First-principles data

Q: What does optB88-vdW//r2SCAN+rVV10 give for bis(ethylbenzene)molybdenum adsorbed on clean a-HfO2 surface (supercell area of 1.19 nm²) (remark: not checked against measurements; crowded by its periodic images; one patch of a glass that a learned potential made)?
A: The adsorption energy for molecular (undissociated) adsorption, negative if favorable is -1.62 eV.